First-principles data

zinc blende Ge0.5Si0.5 (space group #216), N dopant on a Ge site, ordered structure, neutral defect with 1 unpaired electron, N relaxed off-site by r2SCAN => N–Si distance for the 3 nearest Si atoms among the neighbors of N and of its initial site 1.84 Å, k_stretch(N–Si) for the 3 nearest Si neighbouring N or its starting site 8.1 eV/Å², N–Si distance (4th nearest Si among the neighbors of N and of its original site) 3.19 Å, longitudinal spring constant between nitrogen and its 4th nearest silicon atom among the neighbors of its relaxed and initial positions 0.1 eV/Å²